Calculations on Mg1 Sb2 Sr1 Zn1 [No. 36] with PET-MAD-S 1.6 (machine-learned potential) yield a lowest optical phonon at the zone centre (negative if imaginary) of 55.60 cm⁻¹.
With rev-vdW-DF2, we obtain for Ag2B2S2TeSe [C2] a calculated smallest direct gap of 1.561 eV.